compound & space group & system & theory & remark & result \\
\hline
F interstitial in amorphous In-Ga-Zn-O (In:Ga:Zn = 2:1:2) & - & fluoride when the charge is -1, F bridging Zn, In and In at 2.18, 2.30 and 2.45 Å respectively, Fermi level at the CB minimum, chemical potential set by ½F$_2$ & HSE & a learned potential made the glass; not checked against measurements; one site in one model & charged-state formation energy (q = -1) -2.96 eV \\
OH/H-terminated Si(100)-(2×1) (one of each per dimer, all OH on the same side of the dimer row) & - & surface Si atom (bonded to O and 2 Si, and to O of the adsorbate; 1.5 Å below the adsorbate-free surface's top heavy atom) beside reacted MoO2Cl2 (inserted into a surface Si-Si bond), areal coverage of 0.85 per square nanometer & HSE06 ΔSCF on r2SCAN+rVV10 geometries & its lab check passed, but had no case like this; other products may be lower & silicon 2p3/2 ionisation energy referred to the adsorbate-free surface's vacuum level after calibration against a single measured line 105.47 eV; silicon 2p3/2 core-electron binding energy shift (ΔCEBE) from the same level in the substrate 1.79 eV \\
amorphous In-Ga-Zn-O (In:Ga:Zn = 2:1:1) & - & Ga atom (neighbours O at 1.77, 1.86, 1.87 and 1.88 Å; nearest metal In at 2.76 Å; 2.41 Å from the defect) at an O vacancy (charge +2; the missing O was bonded to 2 In and 1 Ga; nearest metals In at 2.3 Å, Ga at 2.4 Å, In at 2.4 Å, In at 2.7 Å and Ga at 3.5 Å) & HSE06 ΔSCF on r2SCAN geometries & not checked against measurements; a learned potential made the glass; includes a lasting rearrangement of the glass; without the cell's charged background, about 0.2 eV higher per unit of positive charge & Ga 2p chemical shift in binding energy, referenced to the average of all Ga sites in the defect-free film -0.15 eV \\
TiN & #225 & uniaxial strain ⊥ (111), zero transverse strain & RPBE & not checked against measurements; in r2SCAN an instability sets in before the peak & uniaxial-strain ideal strength σ$_{ideal}$ at the first Cauchy stress maximum 89.8 GPa; ε$_{eng}$ at peak tensile stress 45 % \\
zircon-type HfSiO$_4$ & - & defect pair of the O vacancy and the O vacancy, most stable geometry for each charge state & DD-r2SCAN & not checked against measurements & defect relaxation volume in charge state +2 at E$_F$ = E$_{VBM}$ 0.1 Å^3; charge-state +2 relaxation volume, Fermi level pinned to the conduction band edge 7.9 Å^3; ∂E^f/∂ε$_{biax}$, (001) plane, tensile ε > 0, q = +2, E$_F$ = VBM -65 meV/%; dE_f/dε for uniaxial stress ∥ [100] (ε > 0 in tension, q = +2, E$_F$ = E$_{VBM}$, min. over orientations) -98 meV/%; upper limit over orientations of the formation energy vs. tensile strain slope, uniaxial stress along [100], charge +2, Fermi energy at the valence band edge 36 meV/% \\
V_O in amorphous In-Ga-Zn-O (In:Ga:Zn = 1:4:1 at. ratio) & - & 174-atom supercell, sample 4, E$_F$ at the CBM, referenced to ½O$_2$ & HISS & a learned potential made the glass; not checked against measurements & E$_f$ + E$_m$ (lowest formation energy, long-range migration barrier), q = +2 5.10 eV \\
elementary step Ta(NH$_2$)Br(ad) → TaBr(ad) + NH$_2$(ad) on ε-TaN(10$\bar{1}$1) terminated by N atoms & - & - & RPBE//rev-vdW-DF2 & this method puts whole depositions too far uphill & energy of reaction with all species adsorbed separately -0.06 eV \\
CHCOH/Cu(111) & - & - & rev-vdW-DF2 & this method missed its lab check & E$_{ad}$ (negative = bound) -1.96 eV; reaction energy to form it from the gases CH$_4$, H$_2$O and H$_2$ 3.54 eV \\